Computed values

GGA-PBE predicts that AlCsSTe [Pmm2] has a lowest optical phonon at the zone centre (negative if imaginary) of 35.17 cm⁻¹.

GGA-PBEsol gives Fe₄Ni₃ [C2/m] a lowest optical phonon at the zone centre (negative if imaginary) of -67.56 cm⁻¹.